Computed values

Sc5HfZr2 (space group Pbam, orthorhombic) was studied in DFT-r2SCAN, where its electric field gradient Vzz at Hf equals -2.41 ×10²¹ V/m², its asymmetry parameter of the electric field gradient at Hf equals 0.54, its unsigned quadrupole coupling constant (QCC) of Hf equals 196 MHz, its highest nuclear quadrupole resonance frequency of hafnium equals 40.7 MHz, its electric field gradient Vzz at Zr equals 1.98 ×10²¹ V/m² and its asymmetry parameter of the electric field gradient at Zr equals 0.17.
Sc8MgAg2 (space group C2/m, monoclinic) was studied in DFT-r2SCAN, where its average Bader charge of Mg equals -0.77 e and its average Bader charge of Ag equals -2.38 e.
NdGeSi (space group Imma) was studied in DFT-r2SCAN, where its volume equals 22 Å³/atom.
TlCr2Br6 (space group P-31m, trigonal) was studied in r²SCAN+U+rVV10, where its ⟨V_Bader⟩(Tl) equals 32.6 Å3, its ⟨V_Bader⟩(Cr) equals 11.1 Å3 and its ⟨V_Bader⟩(Br) equals 35.9 Å3.
K4NiF6 (space group R-3c, rhombohedral) was studied in r²SCAN+U, where its net spin moment equals 0.2 μB/atom.
Na2SiTeO6 (space group R3) was studied in DFT-r2SCAN, where its conduction-band effective mass equals 0.57 mₑ.
Within DFT-r2SCAN, AgAuIn2 (space group Amm2, orthorhombic) is found to have an electric field gradient Vzz at Ag of 6.63 ×10²¹ V/m² and an asymmetry parameter of the electric field gradient at Ag of 0.05.
Within DFT-r2SCAN, CoMn2Se4 (space group C2/m) is found to have an average Bader charge of Co of 0.61 e, an average Bader charge of Mn of 1.16 e and an average Bader charge of Se of -0.73 e.